Simulation summary

Li2ZrF6(10-11) (P-31m) covered by TaSi2(10-10) (P6422)
functional: r2SCAN+rVV10
d_min (film–substrate): 2.08 Å
dipole-induced potential shift at the interface: 0.24 eV

Nb2O5(100) (C2/c) covered by VN(100) (Fm-3m)
functional: r2SCAN+rVV10
d_min (film–substrate): 1.98 Å
dipole-induced potential shift at the interface: -1.19 eV